First-principles data

Q: What does harmonic transition-state theory on rev-vdW-DF2 give for (CH₃)₃CNH₂* → CH₃C(CH₂)(CH₃)NH₂* + H* on Ru(0001) precovered with 7.9 CO/nm² (simulation cell of 1.02 nm² in the surface plane) (remark: this method missed its lab check on clean surfaces' barriers; may be too fast, as any rise to the separated fragments isn't counted)?
A: The log10(kf/s⁻¹) at 200 °C is 6.9, the log10(kf/s⁻¹) at 300 °C is 7.9 and the log10(kf/s⁻¹) at 400 °C is 8.6.

Task: estimate the harmonic transition-state theory on optB88-vdW//rev-vdW-DF2 result for the reaction MoOF4* → MoF4* + O* on Mo(110) precovered with 14.3 Al per nm² (1.12 nm² cell) (remark: the same calculation in rev-vdW-DF2 missed its lab check on clean surfaces' barriers; an adsorbed state may be short-lived; it may split as it lands; the barrier may be far too high, as the path may not begin at the reactant's lowest pose; the barrier may be far too high, as the top wasn't joined to the reactant; no saddle, as the path falls straight to the products; may be too fast, as any rise to the separated fragments isn't counted).
Answer: log10(kf/s⁻¹) at 200 °C 8.1, log10(kf/s⁻¹) at 300 °C 8.8 and log10(kf/s⁻¹) at 400 °C 9.3

Task: estimate the harmonic transition-state theory on r²SCAN+rVV10//rev-vdW-DF2 result for the reaction Zr(CH3O)(MeCp)2(CH3)* + H* → Zr(CH3O)(MeCp)(CH3)* + MeCpH* on Al-terminated D023-ZrAl3(110) (MeCpH: 1-methylcyclopentadiene) (remark: the same calculation in rev-vdW-DF2 missed its lab check on barriers; the path may rise further; only an estimate, as no saddle converged).
Answer: common logarithm of the rate constant of the forward reaction in s⁻¹ per site, at 200 °C and unit coverages -3.4, common logarithm of the rate constant of the forward reaction in s⁻¹ per site, at 300 °C and unit coverages -0.4, common logarithm of the rate constant of the forward reaction in s⁻¹ per site, at 400 °C and unit coverages 1.6 and lg(k_rev/s⁻¹) at 300 °C, site-normalised, unit coverages -2.9

Q: What does harmonic transition-state theory on rev-vdW-DF2 give for the reaction Al(CH3)Cl2* → AlCl2* + CH3* on Rh(100) (remark: this method missed its lab check on barriers; the saddle is mainly another motion than the bond's breaking)?
A: The log10(kf/s⁻¹) at 200 °C is 11.6, the log10(kf/s⁻¹) at 300 °C is 11.6, the log10(kf/s⁻¹) at 400 °C is 11.7, the lg(k_rev/s⁻¹) at 300 °C, site-normalised, unit coverages is 9.7 and the common logarithm of the reaction probability per molecule striking the surface from the gas at 300 °C is 0.0.